Relaxed structures from a DFT study of the etch step (*Si)2(*SiH)Si(OH) + H2O(g) + H2O(g) → (*Si)2Si(OH)2 + *SiH2 + H2O(g) (H2O breaking the Si-Si dimer bond, with a second H2O as the proton's relay) on Si(100)-(2×1), with one H on each dimer atom

They can include metastable forms and reference structures, such as a clean host or a free molecule. Learned potentials proposed many of the starting structures, and made any amorphous part.

A slab (H28O3Si56), relaxed in r2SCAN+rVV10 with the first 32 atoms held:
87
Lattice="10.8715 0 0 0 10.8715 0 0 0 25" pbc="T T F"
H 0.806 0.806 6.005
H 6.239 0.804 6
H 1.912 1.912 6.005
H 7.35 1.914 6
H 3.524 3.524 6.005
H 8.957 3.522 6
H 4.63 4.63 6.005
H 10.068 4.632 6
H 0.804 6.239 6
H 6.242 6.242 6.005
H 7.348 7.348 6.005
H 1.914 7.35 6
H 3.522 8.957 6
H 8.959 8.959 6.005
H 4.632 10.068 6
H 10.066 10.066 6.005
Si 0 0 6.928
Si 5.436 0 6.928
Si 2.718 2.718 6.928
Si 8.154 2.718 6.928
Si 0 5.436 6.928
Si 5.436 5.436 6.928
Si 2.718 8.154 6.928
Si 8.154 8.154 6.928
Si 4.077 1.359 8.287
Si 9.513 1.359 8.287
Si 1.359 4.077 8.287
Si 6.795 4.077 8.287
Si 4.077 6.795 8.287
Si 9.513 6.795 8.287
Si 1.359 9.513 8.287
Si 6.795 9.513 8.287
Si 8.131 0.022 9.643
Si 5.459 2.694 9.643
Si 10.849 2.742 9.644
Si 8.176 5.414 9.643
Si 2.694 5.459 9.644
Si 0.024 8.129 9.642
Si 5.413 8.176 9.644
Si 2.741 10.85 9.642
Si 1.362 1.362 10.918
Si 4.077 4.076 10.916
Si 6.794 6.793 10.921
Si 9.512 9.508 10.916
Si 6.795 1.359 11.083
Si 9.513 4.081 11.083
Si 1.357 6.793 11.085
Si 4.076 9.514 11.081
Si 2.72 2.722 12.238
Si 5.435 5.43 12.236
Si 8.157 8.149 12.237
Si 0.002 10.869 12.226
Si 8.155 2.721 12.481
Si -0.001 5.435 12.489
Si 2.72 8.153 12.48
Si 5.436 10.87 12.483
Si 9.59 1.281 13.712
Si 4.006 1.437 13.725
Si 1.438 4.009 13.731
Si 6.723 4.15 13.729
Si 4.15 6.717 13.722
Si 9.436 6.867 13.737
Si 6.869 9.434 13.722
Si 1.285 9.589 13.72
Si 2.211 0.509 14.936
Si 0.506 2.208 14.929
Si 4.936 3.223 14.946
Si 7.64 5.945 14.949
Si 5.937 7.647 14.941
Si 10.359 8.672 14.936
Si 8.656 10.372 14.934
Si 3.232 4.93 14.962
H 2.58 0.135 16.336
H 0.11 2.553 16.326
H 5.305 2.845 16.345
H 8.003 5.572 16.349
H 5.559 8.028 16.334
H 10.736 8.325 16.342
H 8.286 10.75 16.331
O 2.829 5.317 16.523
H 1.896 5.624 16.612
O 0.187 5.485 16.831
H 10.546 6.186 17.243
H 0.337 4.806 17.52
H 2.271 4.071 17.959
H 1.504 2.805 18.368
O 1.522 3.757 18.494
